{"compound": "tetragonal Hf3ZrO8", "space_group": "P-42m, no. 111", "system": "+2% uniaxial strain along [001], other dimensions held", "method": "DFT (PBE)", "energy relative to the unstrained structure [meV/atom]": 3.248, "axial stress under uniaxial loading (tensile positive) [GPa]": 4.634}
{"compound": "tetragonal InAlP2", "space_group": "P-4m2, no. 115", "system": "-1.5% biaxial strain in the (001) plane", "method": "GFN1-xTB (tight binding)", "energy relative to the unstrained structure [meV/atom]": 2.971, "mean in-plane normal stress in the tension-positive convention [GPa]": -1.346}